Simulation summary

crystal & space group & case & method & remark & result \\
\hline
Cd$_{3}$Hg$_{2}$Zn$_{3}$S$_{8}$ & P3m1 & - & DFT (PBEsol) & doubtful & mean electronic relative permittivity 7.415; long-wavelength refractive index (mean over directions) 2.723 \\
TiZr$_{3}$SSe$_{7}$ & P3m1 & biaxially strained by -0.5% in the (0001) plane & rVV10 & - & theoretical band gap 0.00 eV \\